Within GGA-PBE, Mo2W2TaC5 in No. 187 (remark: doubtful: it includes the strain energy of another functional's geometry) is found to have a formation energy of -0.2 eV/atom. MnKH3 in No. 221 (at the lattice parameters of RbMnH3) was studied in PBE0, where its net magnetic moment μ equals 0.0 μB/atom. A two-dimensional structure of AlBCO was studied in GGA-PBEsol, where its lattice parameter along the a axis equals 2.823 Å, its average distance from each atom to its closest neighbor equals 1.707 Å and its thickness excluding van der Waals radii equals 2.794 Å. Sn2CdMgO6 in No. 31 ((001) in-plane biaxial strain of +0.75%) was studied in GGA-PBEsol, where its longest center-to-vertex distance in the O coordination polyhedron equals 2.431 Å and its ε⊥ (normal to the (001) plane) equals -0.659 %. Within PET-MAD-S 1.6+D3(BJ) (machine-learned potential), SnGeO4 in No. 113 is found to have a C44 of 115.8 GPa, a Hill-averaged Poisson ratio of 0.278, a longitudinal wave velocity of the polycrystalline aggregate of 7.495 km s⁻¹, a transverse wave speed cT in a polycrystalline solid of 4.153 km s⁻¹ and a Debye temperature from elastic constants of 627.4 K. Within BLYP, a two-dimensional structure of ReVS4 (in-plane εxx = εyy = +1%) is found to have an electron effective mass of 0.54 m₀. In experiments on V3Si (Pm-3n), the density is 5.69 g/cm³ (Cr3Si type) and a = 4.721 Å (A15 (beta-W type), X-ray diffraction). Within r²SCAN, A15 V3Si in Pm-3n is found to have a mass density of 5.870 g/cm^3, an average distance from each atom to its closest neighbor of 2.408 Å, a lattice parameter along the a axis of 4.678 Å and a mean Si-site bond distance (CN = 12) of 2.615 Å. Within GGA-PBEsol, half-Heusler BiCuMg is found to have a lowest zone-centre optic mode frequency (negative when imaginary) of 144.1 cm-1.